Simulation summary

formula	space group	system	theory	result
GaOTh	R-3m, no. 166	-	PBEsol	ρ 9.01 g cm⁻³; E_hull (compound itself excluded from the hull) 299 meV per atom; electronic density of states at the Fermi level N(EF) 0.48 per eV per atom
Si9Y4	P-6, no. 174	-	r2SCAN+rVV10	net magnetic moment μ 0.00 μ_B/atom
AlNiTa	Imma, no. 74	-	r²SCAN	current spin polarization (I_maj − I_min)/(I_maj + I_min) 3 %; lowest Drude plasma frequency in any crystal direction 3.06 eV; maximum directional plasma frequency ωp,max 3.32 eV; product of bulk resistivity and electron mean free path 16.2 10⁻¹⁶ Ω m²; resistivity–mean free path product along the most favorable axis 14.8 10⁻¹⁶ Ω m²; product of bulk resistivity and mean free path along the least favourable axis 18.7 10⁻¹⁶ Ω m²
(116) Nb2Ni9Ta surface	I4/mmm, no. 139	treated as non-magnetic	r²SCAN	vacuum work function 4.83 eV